Calculated properties

r²SCAN + Kubo-Greenwood on PBEsol geometries gives disorder due to antisite defects in RuAl (ruthenium aluminide) in #221 (long-range order parameter 0.75, where 1 is ordered and 0 random, begun with parallel moments, atoms at rest, averaged over directions) (remark: not checked against measurements; some moments ended antiparallel, which may not be the lowest order; this functional tends to overestimate metals' moments) a residual resistivity of one spin channel alone (spin parallel to the starting moments) of 350 μΩ cm and a residual resistivity of one spin channel alone (spin antiparallel to the starting moments) of 340 μΩ cm.
PBEsol + Kubo-Greenwood gives nickel atoms randomly occupying silicon lattice sites in Ni2Si (dinickel silicide) in #62 (6.2 per 100 lattice sites, or 19% of the Si sites, begun with parallel moments, atoms at rest, averaged over directions) a residual resistivity of one spin channel alone (spin parallel to the starting moments) of 160 μΩ cm and a residual resistivity of one spin channel alone (spin antiparallel to the starting moments) of 160 μΩ cm.
LDA + Kubo-Greenwood on PBEsol geometries gives disorder due to antisite defects in Al3Ti (titanium trialuminide) in #139 (D022 structure, long-range order parameter 0.50, where 1 is ordered and 0 random, begun with parallel moments, atoms at rest, averaged over directions) (remark: not checked against measurements; a cell changed shape, which a film might not allow; relaxed without spin) a residual resistivity of one spin channel alone (spin parallel to the starting moments) of 290 μΩ cm and a residual resistivity of one spin channel alone (spin antiparallel to the starting moments) of 290 μΩ cm.
r²SCAN + Kubo-Greenwood on PBEsol geometries predicts that amorphous Ni54Al36N10 (a-Ni54Al36N10) (melt-quenched, begun with parallel moments, atoms at rest) (remark: the same calculation in PBEsol missed its lab check on glasses; this functional tends to overestimate metals' moments; a learned potential made the glass) has a residual resistivity of one spin channel alone (spin parallel to the starting moments) of 300 μΩ cm and a residual resistivity of one spin channel alone (spin antiparallel to the starting moments) of 310 μΩ cm.
PBEsol + Kubo-Greenwood predicts that antisite disorder in Ru2Al3 in I4/mmm (long-range order parameter 0.90, where 1 is ordered and 0 random, begun with parallel moments, atoms at rest, averaged over directions) (remark: not checked against measurements; relaxed without spin) has a residual resistivity of one spin channel alone (spin parallel to the starting moments) of 400 μΩ cm and a residual resistivity of one spin channel alone (spin antiparallel to the starting moments) of 420 μΩ cm.